Calculated properties

Sn$_{4}$S$_{2}$TeSe [Pm, monoclinic], P = 6 GPa by HSE06 => calculated lowest direct band-gap energy E$_{dir}$ 0.790 eV
InGaAlAs3 [P3m1] by PBE (remark: doubtful: the gap is so narrow that the bands may be inverted) => harmonic mean of the directional hole effective masses 0.076 mₑ
NbSSe [P6$_{3}$mc, hexagonal] by PBE+D3(BJ) => E$_{f}$ -1.01 eV per atom
bronze-phase titanium(IV) oxide, +0.8% (001) biaxial strain by PET-OMat-S (machine-learned potential) => strain energy E$_{s}$ 1.605 meV atom⁻¹, mean in-plane stress σ$_{∥}$ (positive = tensile) 2.600 GPa
Cu$_{7}$InO$_{4}$ [C2/m, monoclinic] by PBE => electron effective mass 0.21 mₑ
Ti2GeSi3 [C222], +3.6% shear strain between [010] and [001] by MACE-MPA-0 (machine-learned potential) => strain energy E$_{s}$ 3.735 meV atom⁻¹, τ 2.216 GPa
Zn$_{3}$Mg$_{4}$O$_{7}$ [C2/m, monoclinic], C2/m atomic arrangement with 52% mixed pairs by MACE-MPA-0 (machine-learned potential) => polycrystalline shear modulus in the Voigt-Reuss-Hill approximation 88.00 GPa, Young's modulus (Voigt–Reuss–Hill average) 223.3 GPa, total energy with respect to the Cm-ordered phase -2.760 meV atom⁻¹
In2Al2P3Sb [Amm2] by RPBE => calculated lowest direct band-gap energy E$_{dir}$ 0.155 eV